DFT results

formula	system	theory	remark	result
B substituting for Si at the Σ9 (221)[1-10] symmetric tilt grain boundary in diamond-cubic Si	replacing Si 0.7 Å from the boundary plane, charge state of 0, 1.33 nm² of boundary per solute	r²SCAN	not checked against measurements; its zero is rough, as the thin grains aren't like the bulk; a carrier is delocalized, so it depends on the cell's size	ΔE_seg (bulk Si substitutional reference, negative = exothermic segregation) 0.05 eV
Si-N cleavage by F⁻(aq) + NH4⁺(aq) in Si(NH2)F2-NHSiH3 (SiN cluster model)	3 additional explicit water molecules, 1 M preassociated etchant, associative pathway	B3LYP-D4/C-PCM	this method missed its lab check; probably overstates the barrier, as another protonated group would leave first; ωB97M-V's Si-N barriers are far below those from measured etch rates	Gibbs free energy rise ΔG (25 °C, between the two barrier-defining points of ωB97M-V) 29.4 kJ mol⁻¹
one Y atom on free-standing monolayer 1T-PtS2 with two S vacancies, one in each face and as close as they can be	-	r²SCAN+rVV10	not checked against measurements; the empty opening is metastable; a trap on the path costs more to leave; leaving the opening costs more	barrier to cross the sheet from its landing position 1.44 eV
non-crystalline HfO2 confined between the (001) faces of two Ti3AlC electrodes	O atom (bonded to 3 Hf at 2.03 to 2.27 Å and 1 La at 2.28 Å; bonded to the added La; 3.4 Å into the amorphous HfO2 from the electrode's outer plane) at La on Hf's site (2.7 Å into the amorphous HfO2 from the electrode's outer plane) in a stack	r²SCAN ΔSCF	atoms' shifts narrowly missed their lab check; one small model of the interface; the stack's own moments are left out; the oxide's binding energies are probably too high	O 1s core-electron binding energy (CEBE) from the Fermi level, with one-line calibration to experiment 531.14 eV